{"compound": "BaSrCa2F8", "space_group": "I4/mmm", "method": "r2SCAN meta-GGA", "mass per unit volume [g cm⁻³]": 4.04, "E_hull (compound itself excluded from the hull) [meV atom⁻¹]": 47, "cohesive energy Ec [eV atom⁻¹]": 5.42}
{"compound": "WNiTe4", "space_group": "P2_1/m", "method": "r²SCAN+rVV10", "average volume per atom [Å³ per atom]": 25.1}
{"compound": "Nb2O5", "space_group": "Pbam", "method": "HSE06 hybrid DFT", "calculated band gap [eV]": 3.02, "experiment": "Nb2O5 (phase not stated): band gap = 3.4 eV (approximate)"}
{"compound": "IrRu2Re", "space_group": "Cmcm", "system": "(010) face", "method": "r2SCAN meta-GGA", "E_surf [J/m²]": 3.25}
{"compound": "Sc4C2SI", "space_group": "R-3m", "method": "r2SCAN meta-GGA", "mass per unit volume [g cm⁻³]": 4.41, "E_hull (compound itself excluded from the hull) [meV atom⁻¹]": 12, "cohesive energy Ec [eV atom⁻¹]": 5.67, "density of states at the Fermi energy [per eV per atom]": 0.23}
{"compound": "Rb6Cu3MnTa2Se4S8", "space_group": "Fddd", "system": "(012) surface", "method": "r2SCAN meta-GGA", "E_surf [J/m²]": 0.19}
{"compound": "Fe3YGe2", "space_group": "P6/mmm", "method": "r2SCAN meta-GGA", "largest site-resolved magnetic moment [μB]": 2.51, "magnetization [T]": 0.00, "abs(P(EF)) [%]": 0.00, "energy advantage of parallel spin alignment over the best alternative arrangement [meV per magnetic atom]": -66.8}
{"compound": "MoTi15Pb8O40", "space_group": "Pm", "method": "r²SCANh", "calculated energy gap including spin-orbit interaction [eV]": 1.67, "mass per unit volume [g cm⁻³]": 6.16, "E_hull (compound itself excluded from the hull) [meV atom⁻¹]": 45}
{"compound": "AlGaSe3", "space_group": "Cc", "system": "(111) face", "method": "r²SCAN+rVV10", "E_surf [J/m²]": 0.55}
{"compound": "NaOH·H2O", "space_group": "P-1", "method": "r²SCAN+rVV10", "G [GPa]": 17, "elastic modulus (E) [GPa]": 43}
{"compound": "Y4Ga2O9", "space_group": "P21/c", "method": "HSE06 hybrid DFT", "formation enthalpy [eV atom⁻¹]": -3.14}
{"compound": "Fe3V2O12As", "space_group": "Cmcm", "system": "(010) face", "method": "r²SCAN+U", "E_surf [J/m²]": 0.65}